DFT results

r2SCAN meta-GGA gives Rh2CuAl3 in Cmmm a real relative permittivity (n² − k²) at 633 nm of -4.1 and an ε″(633 nm) of 10.